Simulation summary

With RPBE//rev-vdW-DF2, we obtain for the reaction Ni(Cp)* + O* → Ni* + cyclo[CH(O)CHCHCHCH]* on Ni(111) (remark: this method puts whole depositions too far uphill) a reaction energy for separately adsorbed reactants and products of 1.85 eV.
With RPBE//rev-vdW-DF2, we obtain for the reaction SiH* → H* + Si* on Si-terminated C49-TiSi2(021) (axes a < c < b) (remark: not checked against measurements) a reaction energy for separately adsorbed reactants and products of 0.08 eV.
With r2SCAN+rVV10//rev-vdW-DF2, we obtain for the reaction Ru(CH2CHCH2)2* + O* → Ru(CH2CHCH2)(CH2CHCH)* + OH* on Ru(0001) (remark: this method puts whole depositions too far uphill) a reaction energy for separately adsorbed reactants and products of 0.22 eV.
Calculations on the dissociation of adsorbed Al(C2H5)3F into adsorbed Al(C2H5)3 and F on the Al/Ir-terminated IrAl(110) surface with rev-vdW-DF2 (remark: this method puts whole depositions too far uphill; a bond is so stretched that an adsorbate may be little more than its pieces) yield a reaction energy for separately adsorbed reactants and products of 0.64 eV.
Calculations on the reaction SiHOH* → SiOH* + H* on Si-terminated hexagonal MoSi2(10-11) with r2SCAN+rVV10//rev-vdW-DF2 (remark: not checked against measurements) yield a reaction energy for separately adsorbed reactants and products of -0.36 eV.
With RPBE//rev-vdW-DF2, we obtain for the reaction SiF2* → SiF* + F* on Si-terminated IrSi(011) (axes b < a < c) (remark: not checked against measurements) a reaction energy for separately adsorbed reactants and products of -0.02 eV.
Calculations on the reaction aniline → C6H6N* + H* (by C-H scission) on bare (0001) face of cobalt (supercell area of 0.84 nm²) with RPBE//r2SCAN+rVV10 (remark: not checked against measurements) yield a ΔE, separated reactants → adsorbed products of 0.91 eV.
With rev-vdW-DF2, we obtain for the step in which adsorbed N2H4 and adsorbed F react to give adsorbed NH2NH and adsorbed HF on Mo(110) (remark: not checked against measurements) a reaction energy for separately adsorbed reactants and products of 0.43 eV.
Calculations on the elementary step SiH2(CH3)2* + * → SiH(CH3)2* + H* on Cu(111) with RPBE//rev-vdW-DF2 (remark: not checked against measurements) yield a reaction energy for separately adsorbed reactants and products of -0.34 eV.
With r2SCAN+rVV10//rev-vdW-DF2, we obtain for CCHCHCC(a) → CCHCHC(a) + C(a) on the rhodium (211) surface (remark: not checked against measurements; the slab's lower magnetic state isn't used) a reaction energy for separately adsorbed reactants and products of -0.46 eV.
Calculations on the reaction C6H6 → C6H5* + H* (by C-H scission, with the H going to the surface's N) on TiN(100) (clean surface) (supercell area of 1.16 nm²) with rev-vdW-DF2//r2SCAN+rVV10 (remark: not checked against measurements; its electronic state is in doubt) yield a ΔE, separated reactants → adsorbed products of 0.77 eV.
Calculations on the surface reaction CCCHCC_ads → CHCC_ads + C2_ads at the Al-terminated (001) surface of θ-CuAl2 with r2SCAN+rVV10//rev-vdW-DF2 (remark: not checked against measurements; the surface itself rearranges) yield a reaction energy for separately adsorbed reactants and products of 0.17 eV.
With optB88-vdW//r2SCAN+rVV10, we obtain for the reaction O-H* + Ru(cymene)(chd) → O-Ru(cymene)(chd·H)* (Ru(cymene)(chd) = (1,3-cyclohexadiene)(p-cymene)ruthenium) on methylated a-SiO2 representing SiOCH, with surface densities of 2.8 nm⁻² for Si-CH3 and 1.4 nm⁻² for OH (supercell area of 1.45 nm²) (remark: not checked against measurements; one patch of a glass that a learned potential made; the slab may have a lower form) a ΔE, separated reactants → adsorbed products of -0.96 eV.
Calculations on the reaction O-H* + O-Zr(NEtMe)3* → (O)2Zr(NEtMe)2* + HNEtMe (later ligand exchange; following O-H* + Zr(NEtMe)4 → O-Zr(NEtMe)3* + HNEtMe; the grafted Zr is bonded to two O of the surface) on hydroxylated (-111) surface of monoclinic ZrO2, bearing 4.5 bridging OH groups per square nanometre (surface supercell of 1.33 nm²) with r2SCAN+rVV10 (remark: not checked against measurements; other bonds change too) yield a reaction energy ΔE_r to the isolated products of 1.48 eV and a product desorption energy of 0.86 eV.
With RPBE//rev-vdW-DF2, we obtain for the reaction CH3* → CH2* + H* on Al-terminated RuAl(100) precovered with 5.6 CH3 per nm² (A = 1.07 nm²) (remark: not checked against measurements; the layer rearranges into a higher form than its reference, and a lower one may exist) a reaction energy for separately adsorbed reactants and products of 0.82 eV.
With r2SCAN+rVV10, we obtain for the reaction SnCl4(g) → SnCl3* + Cl* (dissociative adsorption; the two halves go to neighbouring atoms of two dimers in one row) at whichever two nearby dimer atoms give the lowest path (bare Ge and bare Ge) on clean Ge(001)-2×1 (2.56 nm² cell) (remark: not checked against measurements) a reaction energy with the separated reactants as the zero of energy, to the product of -2.57 eV.
Calculations on the reaction Ta(CO)4* → Ta(CO)3* + CO* on N-terminated ε-TaN(10-11) with rev-vdW-DF2 (remark: this method puts whole depositions too far uphill) yield a reaction energy for separately adsorbed reactants and products of -0.62 eV.
With rev-vdW-DF2, we obtain for the reaction WBr* + H* → W* + HBr* on W(110) (remark: this method puts whole depositions too far uphill) a reaction energy for separately adsorbed reactants and products of 2.31 eV.
Calculations on the reaction IrO(chd)* → IrO* + chd* on Ir(111) (chd: 1,3-cyclohexadiene) with r2SCAN+rVV10//rev-vdW-DF2 (remark: this method puts whole depositions too far uphill) yield a reaction energy for separately adsorbed reactants and products of -0.59 eV.
Calculations on the reaction [C2H5O]* + MoOCl4 → Cl* + [C2H5O]MoOCl3 at a full inhibitor layer of ethanol (bound by EtOH + OH* → C2H5O* + H2O; 5.4 per nm²) on non-crystalline Al2O3 with 7.2 surface OH groups per square nanometer (supercell area of 1.11 nm²) with optB88-vdW//r2SCAN+rVV10 (remark: not checked against measurements; one patch of a glass that a learned potential made; the slab has a lower form) yield a ΔE, separated reactants → adsorbed products of -0.85 eV and an energy of the separated products relative to the separated reactants of -0.47 eV.
With optB88-vdW//rev-vdW-DF2, we obtain for the reaction MoCl5* → MoCl4* + Cl* on Si-terminated Mo3Si(110) (remark: this method puts whole depositions too far uphill) a reaction energy for separately adsorbed reactants and products of -0.45 eV.
With rev-vdW-DF2, we obtain for the reaction Al(N(CH3)2)3* → Al(N(CH3)2)2* + N(CH3)2* on Al-terminated Al3Ti(110) (remark: this method puts whole depositions too far uphill) a reaction energy for separately adsorbed reactants and products of -0.44 eV.
Calculations on the reaction Si-N + HF → Si-F + H-N of one molecule with one Si-N bond in amorphous Hf2Si2O5N2 (mean over 2 typical bonds) with rev-vdW-DF2 on r2SCAN+rVV10 geometries (remark: the same calculation in r2SCAN+rVV10 missed its lab check on reaction energies; a learned potential made the glass; the search is unsure in glasses with a metal; many such bonds gave no path; at some sites the attacked bond doesn't fully break) yield an energy of the product minus that of the free molecule plus the empty glass of -0.28 eV.
With optB88-vdW//rev-vdW-DF2, we obtain for the reaction Al(CH3)2(Cp)* → Al(CH3)2* + (Cp)* on Al/Co-terminated CoAl(110) (remark: this method puts whole depositions too far uphill) a reaction energy for separately adsorbed reactants and products of -0.73 eV.
With optB88-vdW//rev-vdW-DF2, we obtain for the reaction Co(EtCp)* → Co* + (EtCp)* on Si-terminated CoSi2(111) (remark: this method puts whole depositions too far uphill) a reaction energy for separately adsorbed reactants and products of 1.07 eV.
With RPBE//r2SCAN+rVV10, we obtain for the reaction Te (adatom) + P (top layer) → Te (top layer) + P (adatom) (an adatom's exchange into the top layer) on clean GaP(110) (1.25 nm² cell) (remark: not checked against measurements) a reaction energy of 0.71 eV and a ΔE_rxn, product at the best site found of 0.52 eV.
Calculations on W(CH2)(CH3)5* → W(CH3)5* + CH2* on Si-terminated tetragonal WSi2(112) with r2SCAN+rVV10//rev-vdW-DF2 (remark: this method puts whole depositions too far uphill; the surface itself rearranges) yield a reaction energy for separately adsorbed reactants and products of -0.62 eV.
With HSE06-D3(BJ)//r2SCAN+rVV10, we obtain for the reaction HfCp2Cl2 → Hf(C5H5)2Cl* + Cl* (HfCp2Cl2 = dichlorobis(cyclopentadienyl)hafnium) on amorphous HfO2 with 6.7 OH per nm² (1.19 nm² cell) (remark: not checked against measurements; one patch of a glass that a learned potential made) a ΔE, separated reactants → adsorbed products of -1.69 eV.
With PBE0-D3(BJ) on r2SCAN+rVV10 geometries, we obtain for the reaction Si-Si + H2O → Si-OH + H-Si of one molecule with one Si-Si bond in silicon-rich hydrogenated amorphous silicon nitride (SiN:H) with 13% H (modelled as Si52N56H16) (mean over 3 typical bonds) (remark: the same calculation in r2SCAN+rVV10 missed its lab check on reaction energies; the glass is a bond-switching model; many such bonds gave no path; at some sites the attacked bond doesn't fully break) an energy of the product minus that of the free molecule plus the empty glass of -0.05 eV.
Calculations on the reaction Ru(EtCp)2 → Ru(EtCp)* + EtCp* (Ru(EtCp)2 = bis(ethylcyclopentadienyl)ruthenium) on wurtzite CoO(0001) with 5.7 bridging OH per nm² (a model of cobalt's native oxide) (1.40 nm² cell) with rev-vdW-DF2//r2SCAN+rVV10 (remark: not checked against measurements; this method nearly closes the oxide's gap) yield a reaction energy to the adsorbed products relative to the separated reactants (annealed surface) of 0.82 eV.
With r2SCAN+rVV10//rev-vdW-DF2, we obtain for Nb adatom formation via Nb(N(CH3)2)* → Nb* + N(CH3)2* on the Si-terminated (10-12) face of NbSi2 (remark: this method puts whole depositions too far uphill; the surface itself rearranges) a reaction energy for separately adsorbed reactants and products of -0.04 eV.
With r2SCAN+rVV10//rev-vdW-DF2, we obtain for the reaction CH2CH* → CH2C* + H* on Ni/Si-terminated NiSi(111) (remark: not checked against measurements) a reaction energy for separately adsorbed reactants and products of 0.36 eV.